DFT results

At the DFT (PBEsol) level, a 2-atom Cu cluster on bare Si(100), with buckled dimers (p(2×2)) (lowest form found, unreacted with the surface) (remark: the same calculation in r2SCAN+rVV10 missed its lab check; may include a change of the surface itself; an atom lies within the surface; includes the cost of raising sunken adatoms to the surface; the intact adatom is only metastable) shows a per-atom dissociation energy of the supported cluster into isolated adatoms of -0.38 eV and an adatom detachment energy (one atom, final state an isolated adatom) of -0.75 eV.

According to HSE06+D3(BJ)//r2SCAN+rVV10, a 2-atom Pt cluster on monolayer MoSe2 (lowest form found, unreacted with the surface) (remark: the same calculation in r2SCAN+rVV10 missed its lab check; the flat form isn't level) has a per-atom dissociation energy of the supported cluster into isolated adatoms of 0.04 eV, an adatom detachment energy (one atom, final state an isolated adatom) of 0.09 eV and a mean adsorption energy per atom relative to free atoms (positive = exothermic) of 2.99 eV.

At the DFT (PBEsol) level, Mg_4 supported on hydroxylated α-Al₂O₃ (0001) with 15.3 bridging OH/nm² (most favorable adsorption geometry found, cluster unreacted with the surface) (remark: the same calculation in r2SCAN+rVV10 missed its lab check; may include a change of the surface itself) shows a per-atom dissociation energy of the supported cluster into isolated adatoms of 0.42 eV, an adatom detachment energy (one atom, final state an isolated adatom) of 0.76 eV, a per-atom energy with the bulk metal as zero of 0.88 eV, a mean adsorption energy per atom relative to free atoms (positive = exothermic) of 0.84 eV and a binding energy relative to separate adsorbed clusters of 2 and 2 atoms (positive if bound) of 1.56 eV.

At the r2SCAN+rVV10 level, Sn_4 cluster supported on a MoTe₂ monolayer (most favorable adsorption geometry found, cluster unreacted with the surface) (remark: this method missed its lab check) shows a per-atom dissociation energy of the supported cluster into isolated adatoms of 1.33 eV, an adatom detachment energy (one atom, final state an isolated adatom) of 1.86 eV, a mean adsorption energy per atom relative to free atoms (positive = exothermic) of 2.53 eV and a binding energy relative to separate adsorbed clusters of 2 and 2 atoms (positive if bound) of 2.18 eV.